DFT results

LDA gives PdF2-type cobalt(II) fluoride (↑↑↓↓ spin order) a magnetic moment of 0.00 Bohr magnetons per atom.
MS2 gives PbNbF6 (space group Fm-3m) (remark: doubtful: the average over energy may be far from the value at the Fermi level itself, and can even change the other way) a DOS near EF (about ±0.2 eV) of 1.863 states/eV per atom.
PET-OMAD-S (machine-learned potential) predicts that Ti4N5 (space group I4/m) has an E_f of -1.70 eV/atom.
PET-OMAD-S+D3(BJ) (machine-learned potential) predicts that tetragonal CHN (space group I4mm) (at 1.5 GPa) has an atomic volume of 10.7 Å3/atom.
vdW-DF3-opt2 gives GePb8C3 (space group P3m1) a DOS near EF (about ±0.4 eV) of 0.433 states/eV per atom.
LDA predicts that KRuAlH6 (space group P312) has a conduction-band effective mass of 0.89 m_0.
PBEsol predicts that Fe5Co4Si3 (space group Imm2) has a magnetic moment of 1.28 Bohr magnetons per atom.
HSE06 predicts that PtNi7B4 (space group Cmm2) has an atomic volume of 9.0 Å3/atom.
HSE06 predicts that NaLiZnO2 (space group P3m1) (-1.2% uniaxial strain along [0001]) has a length of lattice vector a of 3.292 angstrom, a c-axis length of 5.751 angstrom, a mass per unit volume of 3.916 g/cm^3, a ⟨dNN⟩ of 2.046 angstrom, a d_min(O–first shell) of 1.921 angstrom and a longest O bond length in the first coordination shell of 2.014 angstrom.
PET-OMAD-S (machine-learned potential) predicts that RbKH2S2O6 (space group P1) has an atomic volume of 14.4 Å3/atom.
PBEsol predicts that Cr4N (space group Pm-3m) has an atomic volume of 10.4 Å3/atom.
LDA predicts that PtCo3 (space group Pm-3m) (constrained to the PtCu3 lattice) has a DOS near EF (about ±0.2 eV) of 1.271 states/eV per atom, a mean Fermi speed of 3.183 10⁵ m/s, a near-EF spin polarization of -61.03 % and a maximum local spin moment of 1.720 Bohr magnetons.